crystal & space group & system & theory & remark & result \\
\hline
(001) Sn4Pt3 surface & C2/m, no. 12 & 16.2 Å film & HSE12s & - & density of states within about 0.2 eV of the Fermi level 0.364 states/eV per atom \\
(10-10) CuPt3Y2 surface & P63/mmc, no. 194 & 4.7 Å film & GGA-PBEsol & - & density of states within about 0.2 eV of the Fermi level 0.709 states/eV per atom \\
ZrPd2In & - & (110) film, about 7 Å thick, with Pb for the outermost In & DFT-LDA & doubtful & density of states within about 0.2 eV of the Fermi level 0.585 states/eV per atom \\
(010) W3Ti surface & Immm, no. 71 & 6.6 Å film & MS-B86bl & - & density of states within about 0.2 eV of the Fermi level 1.099 states/eV per atom \\
(10-10) Pd3Sc2Mg surface & P-3m1, no. 164 & 7.9 Å film & r²SCAN & - & density of states within about 0.2 eV of the Fermi level 0.664 states/eV per atom \\
(11-20) Ir3Mn surface & P-6m2, no. 187 & 6.7 Å film & GGA-PBEsol & doubtful & density of states within about 0.2 eV of the Fermi level 1.342 states/eV per atom; spin polarisation near the Fermi level 17.32 %; largest spin moment on one atom 3.413 μB \\
Y6Al2O & Fm-3m & (111) surface, 10.9 Å film & r²SCAN & - & density of states within about 0.2 eV of the Fermi level 1.131 states/eV per atom \\
(11-20) Al2CuNi surface & R3m, no. 160 & 8.2 Å film & DFT-LDA & - & density of states within about 0.2 eV of the Fermi level 0.575 states/eV per atom \\
(11-20) InHf2C surface & R3m, no. 160 & 6.6 Å film & r²SCAN & - & density of states within about 0.2 eV of the Fermi level 0.719 states/eV per atom \\
IrRh3 & I4/mmm & (100) surface, 3.8 Å film & MS-B86bl & - & density of states within about 0.2 eV of the Fermi level 1.861 states/eV per atom \\
(101) Au3Ca2Sr surface & P4/mmm, no. 123 & 6.9 Å film & r²SCAN & - & density of states within about 0.2 eV of the Fermi level 0.514 states/eV per atom \\
TaZr2SiC4 & P3m1, no. 156 & - & BEEF-vdW & - & density of states within about 0.2 eV of the Fermi level 0.395 states/eV per atom \\
Ti3IrCo2 & P-3m1 & (10-10) surface, 3.7 Å film & BEEF-vdW & - & density of states within about 0.2 eV of the Fermi level 0.892 states/eV per atom; largest spin moment on one atom 0.001 μB \\
YRh2Ga2 & P4/nmm & (100) surface, 8.4 Å film & HSE & - & density of states within about 0.2 eV of the Fermi level 0.356 states/eV per atom \\
(001) In2Au5 surface & C2/c, no. 15 & 3.8 Å film & r²SCAN & - & density of states within about 0.2 eV of the Fermi level 0.243 states/eV per atom \\
Sn2V & I4/mcm, no. 140 & - & HSEsol & - & density of states within about 0.2 eV of the Fermi level 0.508 states/eV per atom \\
(0001) Co3V surface & R-3m, no. 166 & 19.9 Å film & r²SCAN & doubtful & density of states within about 0.2 eV of the Fermi level 0.680 states/eV per atom; spin polarisation near the Fermi level -73.07 %; largest spin moment on one atom 1.762 μB \\
(100) Ta2ZrHfSi2 surface & I4mm, no. 107 & 9.5 Å film & BEEF-vdW & - & density of states within about 0.2 eV of the Fermi level 0.876 states/eV per atom \\
NiSe & - & (0001) slab, about 8 Å thick, with Te for the outermost Se & DFT-LDA & - & density of states within about 0.2 eV of the Fermi level 0.803 states/eV per atom \\
Au3Mn & - & (100) slab, about 8 Å thick, with Ag for the outermost Au & HSE & - & density of states within about 0.2 eV of the Fermi level 0.358 states/eV per atom; largest spin moment on one atom 4.566 μB \\
Zn2Pd6B & - & (111) slab, about 9 Å thick (on the ordered crystal's own axes), with Pt for the outermost Pd & v2-sregTM & doubtful & density of states within about 0.2 eV of the Fermi level 0.490 states/eV per atom \\
(001) Ti5O2 surface & C2/c, no. 15 & 13.4 Å film & GGA-PBEsol & - & density of states within about 0.2 eV of the Fermi level 0.755 states/eV per atom \\
(100) YB2C surface & Pbam, no. 55 & 13.4 Å film & r²SCAN+D3(BJ) & - & density of states within about 0.2 eV of the Fermi level 0.175 states/eV per atom \\
(11-20) AlSr surface & R-3m, no. 166 & 8.9 Å film & DFT-LDA & - & density of states within about 0.2 eV of the Fermi level 1.062 states/eV per atom \\